Computed values

Compound & Space group & System & Method & Remark & Result \\
\hline
interstitially incorporated La in H-containing amorphous SiBCN (8% H) & - & E$_{F}$ = E$_{g}$/2 above the VBM & DFT (r2SCAN) & not checked against measurements; the glass is a bond-switching model; the guest binds to a flaw of the glass in some cells & charge state with the lowest formation energy 1 e \\
an extra Al atom in amorphous TeO2 & - & Fermi level at mid-gap & DD-PBE0 on r2SCAN geometries & not checked against measurements; a learned potential made the glass & charge state with the lowest formation energy 3 e \\
single interstitial Y atom in a-InGaZnO$_{4}$ & - & E$_{F}$ = E$_{g}$/2 above the VBM & HSE06 on r2SCAN geometries & not checked against measurements; a learned potential made the glass & charge state with the lowest formation energy 3 e \\
an extra K atom in amorphous AlN & - & Fermi level at mid-gap & HSE06 on r2SCAN geometries & not checked against measurements; a learned potential made the glass & charge state with the lowest formation energy 1 e \\
interstitially incorporated Na in H-containing amorphous SiBCN (8% H) & - & E$_{F}$ = E$_{g}$/2 above the VBM & r2SCAN+rVV10 on r2SCAN geometries & not checked against measurements; the glass is a bond-switching model; the guest binds to a flaw of the glass in some cells & charge state with the lowest formation energy 1 e \\
InP & F-43m & B on In's site at the P core of the Lomer edge dislocation, Burgers vector 1/2⟨110⟩, line along ⟨110⟩, glide plane (001), core structure: 5/7 ring, one defect per 16.7 Å of line & HSE06 on r2SCAN geometries & not checked against measurements; the crystal between the cell's cores is strongly sheared & stable q (core site, E$_{F}$ − E$_{V}$ = E$_{g}$/2) 0.00 e; stable q (bulk site, E$_{F}$ − E$_{V}$ = E$_{g}$/2) 0.00 e \\
single Al interstitial in densified amorphous SiO$_{2}$ & - & E$_{F}$ = E$_{g}$/2 above the VBM & DFT (r2SCAN) & not checked against measurements; the glass is a bond-switching model & charge state with the lowest formation energy 1 e \\
interstitially incorporated Mg in H-containing amorphous SiBCN (8% H) & - & E$_{F}$ = E$_{g}$/2 above the VBM & DD-PBE0 on r2SCAN geometries & not checked against measurements; the glass is a bond-switching model; no lower charge was tried; the guest binds to a flaw of the glass in some cells & charge state with the lowest formation energy 0.00 e \\